Relaxed structures from a DFT study of S on Mo's site at the ⟨100⟩ edge dislocation in Mo (Im-3m)

They can include metastable forms and reference structures, such as a clean host or a free molecule. Learned potentials proposed many of the starting structures, and made any amorphous part.

The defect in the dipole's cell (Mo587S), relaxed in PBEsol with the first 378 atoms held:
588
Lattice="33.1361 0 0 0.0801 30.9729 2.2131 0 0 8.8525" pbc="T T T"
Mo 2.434 0.115 2.214
Mo 15.677 0.063 2.215
Mo 5.752 0.269 2.214
Mo 12.323 0.321 2.215
Mo 9.05 0.395 2.215
Mo 17.471 2.063 2.214
Mo 3.99 2.324 2.214
Mo 14.122 2.3 2.215
Mo 7.349 2.524 2.214
Mo 10.694 2.629 2.215
Mo 15.973 4.303 2.215
Mo 5.458 4.538 2.214
Mo 12.685 4.525 2.216
Mo 8.857 4.796 2.215
Mo 11.289 6.626 2.218
Mo 14.548 6.554 2.215
Mo 6.757 6.777 2.215
Mo 16.344 8.687 2.215
Mo 13.34 8.846 2.216
Mo 7.712 9.121 2.216
Mo 10.466 9.086 2.216
Mo 14.979 11.032 2.215
Mo 12.019 11.245 2.215
Mo 6.087 11.284 2.215
Mo 9.059 11.44 2.216
Mo 16.539 13.212 2.215
Mo 13.554 13.409 2.215
Mo 4.524 13.46 2.214
Mo 7.526 13.598 2.215
Mo 10.556 13.59 2.215
Mo 18.055 15.391 2.215
Mo 2.993 15.645 2.214
Mo 15.066 15.583 2.214
Mo 6.005 15.781 2.215
Mo 9.036 15.83 2.215
Mo 12.066 15.757 2.214
Mo 19.566 17.566 2.213
Mo 1.456 17.835 2.215
Mo 16.581 17.763 2.214
Mo 13.58 17.935 2.214
Mo 4.477 17.969 2.215
Mo 10.555 18.044 2.214
Mo 7.514 18.054 2.215
Mo 24.062 19.534 2.213
Mo 21.101 19.73 2.213
Mo 27.034 19.691 2.214
Mo 18.141 19.942 2.214
Mo 30.007 19.87 2.215
Mo 33.016 20.023 2.215
Mo 15.141 20.119 2.214
Mo 2.918 20.157 2.215
Mo 12.102 20.246 2.214
Mo 5.977 20.26 2.215
Mo 9.043 20.297 2.214
Mo 22.655 21.888 2.212
Mo 25.409 21.853 2.213
Mo 28.334 22.049 2.214
Mo 19.781 22.128 2.212
Mo 31.36 22.201 2.214
Mo 1.3 22.333 2.214
Mo 16.776 22.287 2.213
Mo 4.4 22.446 2.214
Mo 13.705 22.431 2.213
Mo 7.506 22.517 2.214
Mo 10.61 22.515 2.213
Mo 26.363 24.197 2.214
Mo 21.832 24.349 2.211
Mo 18.573 24.421 2.213
Mo 29.548 24.352 2.214
Mo 32.73 24.48 2.214
Mo 2.761 24.602 2.214
Mo 15.397 24.58 2.213
Mo 5.925 24.702 2.214
Mo 9.081 24.747 2.214
Mo 12.236 24.702 2.214
Mo 24.264 26.178 2.214
Mo 20.435 26.449 2.213
Mo 27.663 26.436 2.214
Mo 30.955 26.588 2.214
Mo 1.064 26.721 2.214
Mo 17.148 26.671 2.214
Mo 4.29 26.847 2.214
Mo 13.915 26.841 2.214
Mo 7.504 26.938 2.214
Mo 10.705 26.945 2.214
Mo 22.427 28.345 2.214
Mo 25.771 28.451 2.214
Mo 29.13 28.65 2.214
Mo 18.998 28.674 2.214
Mo 32.45 28.802 2.214
Mo 2.599 28.945 2.214
Mo 15.65 28.911 2.214
Mo 5.874 29.08 2.214
Mo 12.366 29.101 2.214
Mo 9.124 29.161 2.214
Mo 20.797 30.653 2.214
Mo 17.444 30.911 2.214
Mo 4.091 0.192 4.427
Mo 13.983 0.196 4.428
Mo 7.407 0.346 4.428
Mo 10.68 0.395 4.428
Mo 15.801 2.174 4.428
Mo 5.661 2.414 4.427
Mo 12.339 2.514 4.428
Mo 9 2.595 4.428
Mo 14.342 4.405 4.428
Mo 7.144 4.661 4.428
Mo 10.455 4.899 4.429
Mo 16.128 6.475 4.428
Mo 12.932 6.615 4.43
Mo 5.148 6.69 4.428
Mo 8.415 6.878 4.427
Mo 14.824 8.769 4.429
Mo 11.86 8.926 4.429
Mo 6.259 9.002 4.428
Mo 9.098 9.301 4.43
Mo 16.474 10.94 4.428
Mo 13.495 11.123 4.428
Mo 7.555 11.398 4.428
Mo 10.557 11.389 4.429
Mo 15.046 13.31 4.428
Mo 6.022 13.54 4.428
Mo 12.062 13.508 4.428
Mo 9.043 13.622 4.428
Mo 16.56 15.487 4.427
Mo 4.498 15.715 4.428
Mo 13.567 15.676 4.427
Mo 7.518 15.821 4.428
Mo 10.553 15.811 4.428
Mo 21.059 17.467 4.427
Mo 18.075 17.664 4.427
Mo 2.965 17.906 4.428
Mo 15.084 17.856 4.427
Mo 5.994 18.022 4.428
Mo 12.071 18.002 4.427
Mo 9.035 18.062 4.428
Mo 22.563 19.585 4.426
Mo 25.565 19.577 4.427
Mo 28.519 19.783 4.427
Mo 19.626 19.851 4.427
Mo 31.508 19.949 4.428
Mo 16.647 20.034 4.427
Mo 1.396 20.094 4.428
Mo 4.446 20.214 4.428
Mo 13.624 20.189 4.427
Mo 7.51 20.289 4.427
Mo 10.575 20.283 4.427
Mo 24.022 21.673 4.425
Mo 21.261 22.048 4.425
Mo 26.861 21.973 4.427
Mo 29.839 22.131 4.427
Mo 18.297 22.206 4.426
Mo 32.895 22.269 4.428
Mo 2.85 22.392 4.428
Mo 15.249 22.365 4.427
Mo 5.954 22.488 4.427
Mo 9.06 22.527 4.427
Mo 12.161 22.481 4.427
Mo 24.705 24.096 4.428
Mo 27.972 24.284 4.427
Mo 20.189 24.36 4.425
Mo 31.15 24.417 4.427
Mo 1.182 24.542 4.427
Mo 16.993 24.499 4.427
Mo 13.82 24.648 4.426
Mo 4.346 24.657 4.427
Mo 7.506 24.734 4.427
Mo 10.661 24.736 4.427
Mo 22.665 26.076 4.426
Mo 25.977 26.314 4.427
Mo 29.329 26.518 4.427
Mo 18.779 26.569 4.427
Mo 32.583 26.655 4.427
Mo 2.68 26.786 4.427
Mo 15.537 26.76 4.427
Mo 5.898 26.898 4.427
Mo 12.31 26.905 4.427
Mo 9.107 26.956 4.427
Mo 24.12 28.38 4.427
Mo 20.781 28.46 4.426
Mo 27.459 28.56 4.428
Mo 30.798 28.727 4.428
Mo 17.319 28.801 4.427
Mo 0.96 28.874 4.427
Mo 4.24 29.016 4.427
Mo 14.005 29.014 4.428
Mo 7.503 29.132 4.427
Mo 10.745 29.151 4.428
Mo 19.138 30.778 4.427
Mo 2.434 0.115 6.641
Mo 15.677 0.063 6.641
Mo 5.753 0.269 6.64
Mo 12.323 0.321 6.641
Mo 9.05 0.395 6.641
Mo 17.471 2.063 6.641
Mo 3.99 2.324 6.64
Mo 14.122 2.3 6.641
Mo 7.349 2.524 6.641
Mo 10.694 2.629 6.641
Mo 15.973 4.303 6.641
Mo 5.458 4.538 6.64
Mo 12.685 4.525 6.642
Mo 8.857 4.797 6.641
Mo 11.289 6.626 6.643
Mo 14.548 6.554 6.642
Mo 6.757 6.777 6.641
Mo 16.344 8.687 6.642
Mo 13.34 8.846 6.643
Mo 7.712 9.121 6.642
Mo 10.466 9.086 6.643
Mo 14.979 11.032 6.641
Mo 12.019 11.245 6.641
Mo 6.087 11.284 6.641
Mo 9.059 11.44 6.642
Mo 16.539 13.212 6.641
Mo 13.554 13.409 6.641
Mo 4.524 13.46 6.64
Mo 7.526 13.598 6.641
Mo 10.556 13.59 6.641
Mo 18.055 15.391 6.641
Mo 2.993 15.645 6.641
Mo 15.066 15.583 6.64
Mo 6.005 15.781 6.641
Mo 9.036 15.83 6.641
Mo 12.066 15.757 6.641
Mo 19.566 17.566 6.64
Mo 1.456 17.835 6.641
Mo 16.581 17.763 6.64
Mo 13.58 17.935 6.64
Mo 4.477 17.969 6.641
Mo 10.555 18.044 6.64
Mo 7.514 18.054 6.641
Mo 24.062 19.534 6.639
Mo 21.101 19.73 6.64
Mo 27.034 19.691 6.64
Mo 18.141 19.942 6.64
Mo 30.007 19.87 6.641
Mo 33.016 20.023 6.641
Mo 15.141 20.119 6.64
Mo 2.918 20.157 6.641
Mo 12.102 20.246 6.64
Mo 5.977 20.26 6.641
Mo 9.043 20.297 6.64
Mo 22.655 21.888 6.638
Mo 25.409 21.853 6.639
Mo 28.334 22.049 6.641
Mo 19.781 22.128 6.638
Mo 31.36 22.201 6.641
Mo 1.3 22.333 6.641
Mo 16.776 22.287 6.639
Mo 4.4 22.446 6.641
Mo 13.705 22.431 6.64
Mo 7.506 22.517 6.64
Mo 10.61 22.515 6.64
Mo 26.363 24.197 6.64
Mo 21.832 24.348 6.638
Mo 18.573 24.421 6.639
Mo 29.548 24.352 6.64
Mo 32.73 24.48 6.64
Mo 2.761 24.602 6.641
Mo 15.397 24.58 6.64
Mo 5.925 24.702 6.64
Mo 9.081 24.747 6.64
Mo 12.236 24.702 6.64
Mo 24.264 26.178 6.64
Mo 20.435 26.449 6.639
Mo 27.662 26.436 6.641
Mo 30.955 26.588 6.64
Mo 1.064 26.721 6.64
Mo 17.148 26.671 6.64
Mo 4.29 26.847 6.64
Mo 13.915 26.841 6.64
Mo 7.504 26.938 6.64
Mo 10.705 26.945 6.64
Mo 22.427 28.345 6.64
Mo 25.771 28.451 6.64
Mo 29.13 28.65 6.641
Mo 18.998 28.674 6.64
Mo 32.45 28.802 6.641
Mo 2.599 28.945 6.64
Mo 15.65 28.911 6.64
Mo 5.874 29.08 6.64
Mo 12.366 29.101 6.641
Mo 9.124 29.161 6.64
Mo 20.797 30.653 6.64
Mo 17.444 30.911 6.64
Mo 4.091 0.192 8.854
Mo 13.983 0.196 8.854
Mo 7.407 0.346 8.854
Mo 10.68 0.395 8.855
Mo 15.801 2.174 8.855
Mo 5.661 2.414 8.854
Mo 12.339 2.514 8.855
Mo 9 2.595 8.855
Mo 14.341 4.405 8.855
Mo 7.144 4.661 8.855
Mo 10.456 4.897 8.856
Mo 16.128 6.475 8.855
Mo 12.932 6.615 8.857
Mo 5.148 6.69 8.855
Mo 8.415 6.878 8.854
Mo 14.824 8.769 8.856
Mo 11.86 8.926 8.856
Mo 6.259 9.002 8.855
Mo 9.098 9.301 8.856
Mo 16.474 10.94 8.855
Mo 13.495 11.123 8.855
Mo 7.555 11.398 8.854
Mo 10.557 11.389 8.855
Mo 15.046 13.31 8.855
Mo 6.022 13.54 8.855
Mo 12.062 13.508 8.855
Mo 9.043 13.622 8.855
Mo 16.56 15.487 8.854
Mo 4.498 15.715 8.855
Mo 13.567 15.676 8.854
Mo 7.518 15.821 8.855
Mo 10.553 15.811 8.854
Mo 21.059 17.467 8.853
Mo 18.075 17.664 8.854
Mo 2.965 17.906 8.854
Mo 15.084 17.856 8.854
Mo 5.994 18.022 8.855
Mo 12.071 18.002 8.854
Mo 9.035 18.062 8.854
Mo 22.563 19.585 8.853
Mo 25.565 19.577 8.854
Mo 28.519 19.783 8.854
Mo 19.626 19.851 8.853
Mo 31.508 19.949 8.854
Mo 16.647 20.034 8.854
Mo 1.396 20.094 8.855
Mo 4.446 20.214 8.854
Mo 13.624 20.189 8.854
Mo 7.51 20.289 8.854
Mo 10.575 20.283 8.854
Mo 24.022 21.673 8.852
Mo 21.261 22.048 8.852
Mo 26.862 21.973 8.853
Mo 29.839 22.131 8.854
Mo 18.297 22.206 8.853
Mo 32.895 22.269 8.854
Mo 2.85 22.392 8.854
Mo 15.249 22.365 8.853
Mo 5.954 22.488 8.854
Mo 9.06 22.527 8.854
Mo 12.161 22.481 8.854
Mo 24.705 24.096 8.854
Mo 27.972 24.284 8.854
Mo 20.189 24.36 8.852
Mo 31.15 24.417 8.854
Mo 1.182 24.542 8.854
Mo 16.992 24.499 8.854
Mo 13.82 24.648 8.853
Mo 4.346 24.657 8.854
Mo 7.506 24.734 8.854
Mo 10.661 24.736 8.853
Mo 22.666 26.076 8.853
Mo 25.977 26.314 8.854
Mo 29.329 26.518 8.854
Mo 18.779 26.569 8.853
Mo 32.583 26.655 8.854
Mo 2.68 26.786 8.854
Mo 15.537 26.76 8.854
Mo 5.898 26.898 8.854
Mo 12.31 26.905 8.854
Mo 9.107 26.956 8.854
Mo 24.121 28.38 8.854
Mo 20.781 28.46 8.853
Mo 27.459 28.56 8.855
Mo 30.798 28.727 8.854
Mo 17.319 28.801 8.854
Mo 0.96 28.874 8.854
Mo 4.24 29.016 8.854
Mo 14.005 29.014 8.854
Mo 7.503 29.132 8.854
Mo 10.745 29.151 8.854
Mo 19.138 30.778 8.854
Mo 23.998 1.82 2.219
Mo 20.755 1.873 2.214
Mo 27.246 1.896 2.215
Mo 30.52 2.036 2.219
Mo 0.668 2.174 2.214
Mo 22.418 4.032 2.215
Mo 25.613 4.032 2.211
Mo 19.207 4.134 2.215
Mo 28.83 4.131 2.216
Mo 32.049 4.257 2.215
Mo 2.162 4.387 2.215
Mo 24.045 6.234 2.212
Mo 27.186 6.249 2.198
Mo 20.887 6.273 2.214
Mo 17.726 6.395 2.215
Mo 30.345 6.382 2.214
Mo 0.384 6.495 2.215
Mo 3.569 6.623 2.214
Mo 19.42 8.543 2.217
Mo 22.515 8.458 2.214
Mo 25.637 8.457 2.237
Mo 28.695 8.534 2.248
Mo 31.814 8.642 2.211
Mo 1.755 8.773 2.216
Mo 4.786 8.925 2.214
Mo 21.023 10.727 2.215
Mo 24.088 10.664 2.216
Mo 27.14 10.748 2.174
Mo 30.196 10.809 2.213
Mo 17.982 10.855 2.215
Mo 0.101 10.951 2.214
Mo 3.111 11.103 2.214
Mo 22.569 12.924 2.215
Mo 25.604 12.922 2.215
Mo 19.542 13.038 2.215
Mo 28.648 13.007 2.216
Mo 31.663 13.137 2.214
Mo 1.531 13.294 2.215
Mo 24.085 15.138 2.218
Mo 21.056 15.216 2.215
Mo 27.115 15.191 2.215
Mo 30.126 15.326 2.217
Mo 33.128 15.486 2.215
Mo 22.564 17.384 2.213
Mo 25.594 17.375 2.214
Mo 28.596 17.513 2.215
Mo 31.589 17.68 2.215
Mo 24.072 30.582 2.214
Mo 27.369 30.707 2.215
Mo 30.685 30.862 2.214
Mo 0.775 0.04 4.427
Mo 22.372 1.821 4.427
Mo 25.619 1.845 4.427
Mo 19.113 1.961 4.427
Mo 28.878 1.964 4.428
Mo 32.161 2.1 4.428
Mo 2.322 2.247 4.427
Mo 24.025 4.033 4.427
Mo 20.82 4.069 4.428
Mo 27.22 4.086 4.428
Mo 17.585 4.215 4.428
Mo 30.424 4.202 4.428
Mo 0.525 4.321 4.428
Mo 3.788 4.457 4.427
Mo 22.457 6.234 4.428
Mo 25.615 6.24 4.427
Mo 19.304 6.327 4.428
Mo 28.752 6.345 4.427
Mo 31.936 6.43 4.428
Mo 1.966 6.557 4.427
Mo 24.048 8.434 4.428
Mo 20.977 8.494 4.428
Mo 17.877 8.609 4.428
S 27.252 8.595 4.418
Mo 30.301 8.578 4.428
Mo 0.211 8.706 4.427
Mo 3.277 8.844 4.427
Mo 22.559 10.694 4.427
Mo 25.642 10.652 4.427
Mo 28.659 10.737 4.428
Mo 19.503 10.784 4.428
Mo 31.716 10.887 4.428
Mo 1.607 11.023 4.428
Mo 4.6 11.191 4.428
Mo 24.094 12.9 4.427
Mo 27.127 12.943 4.427
Mo 21.057 12.969 4.427
Mo 18.039 13.116 4.428
Mo 30.152 13.065 4.427
Mo 33.162 13.213 4.427
Mo 3.026 13.377 4.427
Mo 22.567 15.164 4.427
Mo 25.603 15.15 4.427
Mo 19.553 15.299 4.428
Mo 28.622 15.258 4.427
Mo 31.628 15.409 4.428
Mo 1.493 15.567 4.428
Mo 24.078 17.351 4.427
Mo 27.098 17.431 4.427
Mo 30.093 17.595 4.428
Mo 33.09 17.757 4.428
Mo 22.441 30.578 4.426
Mo 25.714 30.629 4.427
Mo 29.03 30.783 4.427
Mo 32.342 30.936 4.427
Mo 23.997 1.82 6.636
Mo 20.755 1.873 6.64
Mo 27.247 1.896 6.641
Mo 30.519 2.036 6.637
Mo 0.667 2.174 6.641
Mo 22.418 4.032 6.64
Mo 25.613 4.032 6.644
Mo 19.207 4.134 6.64
Mo 28.83 4.132 6.64
Mo 32.049 4.257 6.64
Mo 2.162 4.387 6.64
Mo 24.046 6.234 6.644
Mo 20.887 6.273 6.641
Mo 17.726 6.395 6.641
Mo 30.345 6.382 6.641
Mo 0.384 6.495 6.641
Mo 3.569 6.623 6.641
Mo 19.42 8.543 6.64
Mo 22.515 8.458 6.641
Mo 25.635 8.457 6.617
Mo 28.696 8.534 6.61
Mo 31.815 8.642 6.644
Mo 1.756 8.773 6.639
Mo 4.786 8.925 6.641
Mo 21.023 10.727 6.641
Mo 24.088 10.664 6.638
Mo 30.196 10.809 6.642
Mo 17.982 10.854 6.641
Mo 0.101 10.95 6.641
Mo 3.111 11.104 6.64
Mo 22.569 12.924 6.64
Mo 25.604 12.921 6.639
Mo 19.542 13.038 6.64
Mo 28.647 13.007 6.638
Mo 31.663 13.137 6.641
Mo 1.531 13.294 6.64
Mo 24.084 15.138 6.636
Mo 21.056 15.215 6.64
Mo 27.115 15.192 6.639
Mo 30.126 15.325 6.638
Mo 33.127 15.486 6.64
Mo 22.565 17.384 6.64
Mo 25.594 17.375 6.64
Mo 28.596 17.514 6.641
Mo 31.589 17.68 6.641
Mo 24.071 30.581 6.64
Mo 27.369 30.708 6.641
Mo 30.686 30.861 6.641
Mo 27.185 6.251 6.656
Mo 27.141 10.746 6.681
Mo 0.777 0.039 8.854
Mo 22.375 1.823 8.853
Mo 25.619 1.845 8.853
Mo 19.116 1.961 8.854
Mo 28.878 1.966 8.854
Mo 32.158 2.102 8.854
Mo 2.32 2.248 8.853
Mo 24.012 4.019 8.854
Mo 20.814 4.071 8.854
Mo 27.222 4.092 8.853
Mo 17.584 4.215 8.854
Mo 30.439 4.192 8.854
Mo 0.531 4.323 8.854
Mo 3.79 4.457 8.854
Mo 22.466 6.24 8.854
Mo 25.61 6.245 8.854
Mo 19.302 6.327 8.855
Mo 28.776 6.329 8.854
Mo 31.929 6.434 8.854
Mo 1.966 6.559 8.854
Mo 24.082 8.446 8.852
Mo 20.976 8.493 8.854
Mo 27.166 8.487 8.854
Mo 17.876 8.61 8.855
Mo 30.255 8.583 8.853
Mo 0.211 8.705 8.854
Mo 3.278 8.844 8.853
Mo 22.552 10.687 8.853
Mo 25.604 10.685 8.853
Mo 19.499 10.784 8.854
Mo 28.682 10.757 8.854
Mo 31.721 10.878 8.854
Mo 1.612 11.024 8.854
Mo 4.601 11.191 8.854
Mo 24.085 12.909 8.853
Mo 27.127 12.944 8.853
Mo 21.053 12.968 8.854
Mo 18.037 13.117 8.854
Mo 30.156 13.066 8.854
Mo 33.165 13.212 8.854
Mo 3.027 13.377 8.853
Mo 25.603 15.148 8.853
Mo 22.568 15.162 8.853
Mo 19.555 15.297 8.854
Mo 28.622 15.254 8.854
Mo 31.627 15.407 8.854
Mo 1.492 15.566 8.854
Mo 24.078 17.351 8.853
Mo 27.099 17.433 8.853
Mo 30.093 17.596 8.854
Mo 33.09 17.758 8.854
Mo 22.441 30.578 8.854
Mo 25.714 30.629 8.853
Mo 29.03 30.784 8.854
Mo 32.342 30.936 8.855

The defect in the perfect supercell (Mo251S), relaxed in PBEsol with the first 46 atoms held:
252
Lattice="21.9088 0 0 10.9544 19.9182 0 0 0 8.8525" pbc="T T T"
Mo 10.954 2.213 0
Mo 10.954 6.639 0
Mo 6.26 8.853 0
Mo 9.39 8.853 0
Mo 12.519 8.853 0
Mo 15.649 8.853 0
Mo 20.344 11.066 0
Mo 23.474 11.066 0
Mo 21.909 13.279 0
Mo 21.909 17.705 0
Mo 10.954 0 2.213
Mo 10.954 4.426 2.213
Mo 9.39 6.639 2.213
Mo 12.519 6.639 2.213
Mo 7.825 8.853 2.213
Mo 10.954 8.853 2.213
Mo 14.084 8.853 2.213
Mo 18.779 11.066 2.213
Mo 21.909 11.066 2.213
Mo 25.039 11.066 2.213
Mo 20.344 13.279 2.213
Mo 23.474 13.279 2.213
Mo 21.909 15.492 2.213
Mo 10.954 2.213 4.426
Mo 10.954 6.639 4.426
Mo 6.26 8.853 4.426
Mo 9.39 8.853 4.426
Mo 12.519 8.853 4.426
Mo 15.649 8.853 4.426
Mo 20.344 11.066 4.426
Mo 23.474 11.066 4.426
Mo 21.909 13.279 4.426
Mo 21.909 17.705 4.426
Mo 10.954 0 6.639
Mo 10.954 4.426 6.639
Mo 9.39 6.639 6.639
Mo 12.519 6.639 6.639
Mo 7.825 8.853 6.639
Mo 10.954 8.853 6.639
Mo 14.084 8.853 6.639
Mo 18.779 11.066 6.639
Mo 21.909 11.066 6.639
Mo 25.039 11.066 6.639
Mo 20.344 13.279 6.639
Mo 23.474 13.279 6.639
Mo 21.909 15.492 6.639
Mo 6.25 0.001 0.002
Mo 9.388 0 0.001
Mo 15.659 -0.001 -0.001
Mo 1.547 2.189 0.002
Mo 4.695 2.219 0
Mo 7.822 2.214 0
Mo 14.086 2.213 0
Mo 20.346 2.206 0
Mo 3.119 4.41 0.001
Mo 6.25 4.426 0.001
Mo 9.388 4.425 0
Mo 12.52 4.425 0
Mo 4.695 6.642 -0.001
Mo 7.826 6.64 0
Mo 14.083 6.64 0
Mo 17.212 6.643 -0.001
Mo 23.472 6.636 -0.001
Mo 21.909 8.848 -0.001
Mo 18.779 8.852 -0.001
Mo 25.039 8.852 -0.001
Mo 7.826 11.069 0
Mo 10.955 11.072 0
Mo 14.084 11.069 0
Mo 17.213 11.068 0
Mo 9.391 13.282 0
Mo 12.519 13.283 0.002
Mo 15.65 13.278 0
Mo 18.78 13.279 -0.001
Mo 25.038 13.279 0
Mo 28.17 13.28 0
Mo 10.955 15.503 0
Mo 14.081 15.499 0.002
Mo 17.209 15.493 0.001
Mo 20.344 15.493 0
Mo 23.475 15.493 0
Mo 12.505 17.728 0.003
Mo 15.647 17.701 0
Mo 18.776 17.706 -0.001
Mo 25.043 17.706 0
Mo 28.176 17.702 0
Mo 31.328 17.741 0
S 10.991 19.816 0.05
Mo 4.692 0.002 2.216
Mo 7.821 0.002 2.21
Mo 14.087 0 2.213
Mo 17.216 0.001 2.214
Mo 20.367 0.001 2.182
Mo 3.119 2.203 2.214
Mo 6.255 2.215 2.213
Mo 9.387 2.212 2.213
Mo 12.519 2.212 2.213
Mo 15.65 2.213 2.212
Mo 18.785 2.204 2.213
Mo 21.903 2.242 2.228
Mo 4.691 4.424 2.213
Mo 7.823 4.426 2.212
Mo 14.084 4.426 2.213
Mo 17.216 4.424 2.212
Mo 20.342 4.43 2.214
Mo 23.476 4.428 2.214
Mo 6.258 6.639 2.213
Mo 15.65 6.639 2.213
Mo 18.779 6.632 2.208
Mo 21.908 6.637 2.213
Mo 25.038 6.633 2.208
Mo 17.215 8.855 2.213
Mo 20.344 8.852 2.212
Mo 23.475 8.852 2.212
Mo 26.604 8.855 2.213
Mo 6.259 11.065 2.213
Mo 9.389 11.068 2.213
Mo 12.519 11.067 2.214
Mo 15.649 11.066 2.214
Mo 7.826 13.286 2.209
Mo 10.956 13.283 2.214
Mo 14.084 13.286 2.211
Mo 17.213 13.28 2.213
Mo 26.605 13.281 2.212
Mo 9.385 15.492 2.209
Mo 12.521 15.492 2.213
Mo 15.647 15.496 2.214
Mo 18.779 15.493 2.212
Mo 25.04 15.493 2.212
Mo 28.171 15.497 2.212
Mo 10.956 17.676 2.248
Mo 14.078 17.716 2.216
Mo 17.212 17.706 2.213
Mo 20.343 17.707 2.214
Mo 23.475 17.705 2.213
Mo 26.607 17.707 2.212
Mo 29.743 17.717 2.211
Mo 12.493 19.916 2.179
Mo 3.114 0.002 4.432
Mo 6.246 0.001 4.425
Mo 9.389 0 4.426
Mo 12.52 0 4.427
Mo 15.663 0.001 4.426
Mo 18.797 0.001 4.428
Mo 21.908 0.003 4.426
Mo 1.568 2.205 4.426
Mo 4.688 2.213 4.427
Mo 7.822 2.212 4.426
Mo 14.084 2.212 4.426
Mo 17.218 2.212 4.425
Mo 20.339 2.207 4.423
Mo 3.129 4.424 4.426
Mo 6.255 4.424 4.428
Mo 9.388 4.426 4.427
Mo 12.518 4.426 4.426
Mo 15.651 4.424 4.425
Mo 18.778 4.424 4.425
Mo 21.909 4.413 4.426
Mo 4.694 6.641 4.426
Mo 7.824 6.639 4.426
Mo 14.084 6.639 4.426
Mo 17.215 6.64 4.425
Mo 20.345 6.636 4.425
Mo 23.473 6.636 4.426
Mo 18.779 8.852 4.425
Mo 21.909 8.851 4.426
Mo 25.039 8.851 4.426
Mo 7.825 11.068 4.426
Mo 10.955 11.068 4.426
Mo 14.083 11.068 4.427
Mo 17.213 11.07 4.426
Mo 26.604 11.068 4.426
Mo 9.39 13.285 4.427
Mo 12.518 13.285 4.428
Mo 15.648 13.28 4.427
Mo 18.779 13.28 4.426
Mo 25.04 13.28 4.426
Mo 28.169 13.279 4.426
Mo 10.954 15.504 4.428
Mo 14.084 15.497 4.427
Mo 17.211 15.496 4.427
Mo 20.346 15.493 4.426
Mo 23.475 15.493 4.426
Mo 26.608 15.496 4.425
Mo 29.734 15.497 4.426
Mo 12.527 17.713 4.427
Mo 15.646 17.708 4.427
Mo 18.779 17.707 4.426
Mo 25.04 17.707 4.426
Mo 28.173 17.708 4.425
Mo 31.292 17.709 4.424
Mo 4.695 0.002 6.636
Mo 7.823 0.001 6.639
Mo 14.086 0 6.642
Mo 17.213 0 6.637
Mo 3.118 2.205 6.641
Mo 6.256 2.213 6.64
Mo 9.387 2.214 6.639
Mo 12.52 2.212 6.639
Mo 15.651 2.213 6.639
Mo 18.786 2.204 6.636
Mo 21.901 2.233 6.623
Mo 4.691 4.423 6.64
Mo 7.823 4.427 6.64
Mo 14.085 4.426 6.64
Mo 17.217 4.424 6.638
Mo 20.343 4.428 6.635
Mo 23.475 4.425 6.639
Mo 6.258 6.639 6.64
Mo 15.65 6.64 6.638
Mo 18.779 6.633 6.643
Mo 21.908 6.637 6.638
Mo 25.038 6.633 6.645
Mo 17.214 8.855 6.637
Mo 20.344 8.852 6.638
Mo 23.474 8.852 6.639
Mo 26.604 8.855 6.638
Mo 6.26 11.066 6.64
Mo 9.389 11.068 6.639
Mo 12.519 11.067 6.64
Mo 15.648 11.066 6.64
Mo 7.826 13.286 6.643
Mo 10.955 13.283 6.64
Mo 14.083 13.287 6.643
Mo 17.213 13.28 6.639
Mo 26.605 13.281 6.639
Mo 9.386 15.494 6.642
Mo 12.522 15.495 6.643
Mo 15.647 15.496 6.64
Mo 18.779 15.493 6.639
Mo 25.04 15.493 6.64
Mo 28.172 15.497 6.639
Mo 10.954 17.686 6.608
Mo 14.078 17.715 6.64
Mo 17.212 17.707 6.64
Mo 20.343 17.706 6.639
Mo 23.476 17.706 6.639
Mo 26.607 17.705 6.639
Mo 29.743 17.718 6.639
Mo 20.362 0 6.663
Mo 12.5 19.915 6.67
Mo 3.167 0.004 8.849
Mo 18.747 0.013 8.848
Mo 12.521 0 8.852
Mo 17.21 2.219 8.852
Mo 15.656 4.427 8.852
Mo 18.789 4.412 8.85
Mo 21.907 4.416 8.851
Mo 20.344 6.636 8.85
Mo 26.605 11.069 8.852
Mo 26.611 15.494 8.851
Mo 29.74 15.504 8.851
